Calculated properties

Crystal; Symmetry; System; experimental value; Functional; Remark; Result
Pb2STe; Pmm2; +1.5% biaxial strain in the (100) plane; -; DFT-PBE; -; hole effective mass (harmonic mean over directions) 0.138 mₑ
CO2; C2; -; -; DFT-PBEsol; doubtful; hole effective mass (harmonic mean over directions) 3.402 mₑ
CaSrZr2O6; Amm2; -; -; vdW-DF2; -; hole effective mass (harmonic mean over directions) 1.701 mₑ
Rb4Br3Cl; Pm-3m; -; -; MS2; -; hole effective mass (harmonic mean over directions) 1.721 mₑ
K2Na2H4SeS3; Cm; +6.75% shear strain between [100] and [010]; -; DFT-PBE; -; "hole effective mass (harmonic mean over directions) 1.064 mₑ; energy relative to the unstrained structure 3.088 meV atom⁻¹; τ 0.623 GPa"
ordered Ga0.875Al0.125P; P-4m2; +2.4% biaxial strain in the (001) plane; -; PBEsol+D3(BJ); -; hole effective mass (harmonic mean over directions) 0.212 mₑ
RbGeBr2I; P4/mmm; -; -; DFT-PBE; -; hole effective mass (harmonic mean over directions) 0.060 mₑ
AlGe2TaO6; Fm-3m; at 5 GPa; -; DFT (LDA); -; hole effective mass (harmonic mean over directions) 0.395 mₑ
PbSrTi2O6; P4mm; +1.5% uniaxial strain along [110]; -; DFT-PBEsol; doubtful; hole effective mass (harmonic mean over directions) 1.481 mₑ
ordered W0.5Mo0.5S2; -; nanosheet, +2% uniaxial strain in its plane, at right angles to a shortest lattice vector; -; DFT-PBE; -; hole effective mass (harmonic mean over directions) 0.467 mₑ
WMo3Se4Te4; Imm2; +1.5% biaxial strain in the (010) plane; -; DFT-PBE; -; hole effective mass (harmonic mean over directions) 1.100 mₑ
Sr7CaTi8O24; Pm-3m; +1% biaxial strain in the (111) plane; -; DFT-PBE; -; "hole effective mass (harmonic mean over directions) 1.211 mₑ; energy relative to the unstrained structure 2.389 meV atom⁻¹; mean in-plane stress σ∥ (positive = tensile) 3.357 GPa"
CsBaClI2; P4/mmm; -; -; DFT-PBE; doubtful; hole effective mass (harmonic mean over directions) 1.605 mₑ
Ga2Ge4O11; P-1; -; -; DFT (LDA); -; hole effective mass (harmonic mean over directions) 3.718 mₑ
SnPtS4; P3m1; +1.6% biaxial strain in the (0001) plane; -; PBE+D3(BJ); doubtful; hole effective mass (harmonic mean over directions) 1.136 mₑ
MoSSe; -; nanosheet, +1.6% uniaxial strain in its plane, at right angles to a shortest lattice vector, other dimensions held; -; DFT-PBE; -; "hole effective mass (harmonic mean over directions) 3.435 mₑ; energy relative to the unstrained structure 2.651 meV atom⁻¹; 2D uniaxial stress σ (positive in tension) 1.812 N/m"
InAl5Sb6; P31m; +2.4% biaxial strain in the (10-10) plane; -; GLLB-SC; -; hole effective mass (harmonic mean over directions) 0.185 mₑ
GaAl3P2Sb2; P-4m2; +2% biaxial strain in the (001) plane; -; DFT-PBE; -; "hole effective mass (harmonic mean over directions) 0.188 mₑ; energy relative to the unstrained structure 5.813 meV atom⁻¹; mean in-plane stress σ∥ (positive = tensile) 1.852 GPa"
MgV2O6; C2/m; +1.6% uniaxial strain along [100]; -; DFT-PBEsol; -; "hole effective mass (harmonic mean over directions) 3.195 mₑ; energy relative to the unstrained structure 0.201 meV atom⁻¹; uniaxial stress σ (positive in tension) 0.511 GPa"
MgZn7S6Se2; P3m1; +1.5% biaxial strain in the (0001) plane; -; DFT-PBEsol; -; "hole effective mass (harmonic mean over directions) 0.400 mₑ; energy relative to the unstrained structure 3.739 meV atom⁻¹; mean in-plane stress σ∥ (positive = tensile) 2.038 GPa"
MgCdGa2Al2O8; Imm2; -; -; DFT-r2SCAN; -; hole effective mass (harmonic mean over directions) 2.430 mₑ
InVO4; Cmmm; -; -; AM05; -; hole effective mass (harmonic mean over directions) 2.036 mₑ
MgZnSi2O6; R3; -3.6% uniaxial strain along [11-20]; -; PBE+D3(BJ); doubtful; hole effective mass (harmonic mean over directions) 2.117 mₑ
TiSiO4; C2; -; -; r2SCAN+rVV10; doubtful; hole effective mass (harmonic mean over directions) 3.359 mₑ
GeTe; -; sheet; -; WC; -; hole effective mass (harmonic mean over directions) 0.071 mₑ
BaSrTi2O6; R3m; -; -; optB88-vdW; -; hole effective mass (harmonic mean over directions) 1.374 mₑ
GeSi2N4; Cc; -; -; DFT-PBEsol; doubtful; hole effective mass (harmonic mean over directions) 1.341 mₑ
Ge2Sc2S2Te3; Cm; at 3 GPa; -; DFT-PBE; -; hole effective mass (harmonic mean over directions) 0.372 mₑ
CaZn3O4; I-42m; +1% uniaxial strain along [100], other dimensions held; -; DFT-r2SCAN; -; hole effective mass (harmonic mean over directions) 1.143 mₑ
greenockite (CdS); -; -; hole mass 0.8 m_e (300 K); DFT-PBE; -; hole effective mass (harmonic mean over directions) 0.339 mₑ
SnSSe; -; nanosheet, +0.8% biaxial strain in its plane; -; DFT-PBE; -; "hole effective mass (harmonic mean over directions) 0.577 mₑ; energy relative to the unstrained structure 1.277 meV atom⁻¹; mean in-plane 2D stress (positive = tensile) 0.600 N/m"
GaAlN2; Pmn21; +1.2% uniaxial strain along [100]; -; DFT-PBE; -; "hole effective mass (harmonic mean over directions) 0.591 mₑ; energy relative to the unstrained structure 1.433 meV atom⁻¹; uniaxial stress σ (positive in tension) 3.498 GPa"